{"compound": "ZrCoSi3", "space_group": "#65", "method": "HISS", "density of states within about 0.4 eV of the Fermi level [states/eV per atom]": 0.218}
{"compound": "PdAuAl4", "system": "film, in (101) orientation,, approximately 14 Å thick, {111} in cubic notation, with gallium replacing the outermost aluminum", "method": "DFT-PBEsol", "work function [eV]": 4.5}
{"compound": "SrCaNF", "space_group": "R3m", "system": "(11-20) surface, 7.2 Å film", "method": "sX-LDA", "calculated band gap [eV]": 1.0}
{"compound": "Zr5C3N2", "space_group": "#166", "method": "DFT (r2SCAN)", "density of states within about 0.4 eV of the Fermi level [states/eV per atom]": 0.219}
{"compound": "BeAg2I4", "space_group": "I-42m", "system": "(101) surface, 5.6 Å film", "method": "DFT-PBEsol", "electron affinity [eV]": 3.0}
{"compound": "Pb2Cd6Se4TeS3", "space_group": "#42", "method": "DFT-PBEsol", "volume [Å³/atom]": 30}
{"compound": "ordered NbSe1.75S0.25", "space_group": "#156", "method": "MACE-MPA-0 (machine-learned potential)", "remark": "doubtful: it includes the strain energy of another functional's geometry", "formation energy [eV/atom]": -0.8}
{"compound": "RbScTe2(11-20) slab", "space_group": "#166", "system": "film 10.6 angstroms in thickness", "method": "r²SCAN+D3(BJ)-ATM", "electron affinity [eV]": 3.1}
{"compound": "ordered Mg0.25Cd0.75Se", "space_group": "#215", "method": "HLE17", "electron effective mass [m_e]": 0.18}
{"compound": "Ag8SbAs2", "space_group": "#12", "method": "PET-MAD-S 1.6 (machine-learned potential)", "formation energy [eV/atom]": 0.1}
{"compound": "LuCu2Si2", "space_group": "#139", "system": "neutral antisite copper on the silicon sublattice, simulation box of 25 atoms", "method": "DFT (r2SCAN)", "density of states within about 0.4 eV of the Fermi level [states/eV per atom]": 0.270}
{"compound": "Ru5Ni(10-10) slab", "space_group": "#155", "system": "film 6.6 angstroms in thickness", "method": "DFT (r2SCAN)", "work function [eV]": 4.5}
{"compound": "ZrTaSi(100) slab", "space_group": "#129", "system": "film 7.6 angstroms in thickness", "method": "optB88-vdW", "remark": "doubtful: it includes the strain energy of another functional's geometry", "surface energy [J/m2]": 2.5}
{"compound": "Au8CuGe2", "space_group": "#12", "method": "DFT (r2SCAN)", "density of states within about 0.4 eV of the Fermi level [states/eV per atom]": 0.295}
{"compound": "elpasolite Rb2NaAlF6", "space_group": "Fm-3m", "method": "AM05", "calculated widest gap near the Fermi level [eV]": 7.268, "calculated gap between filled and empty levels [eV]": 7.268}
{"compound": "Ta2Ni5", "space_group": "C2/c", "method": "r²SCAN+rVV10", "density of states within about 0.4 eV of the Fermi level [states/eV per atom]": 0.800}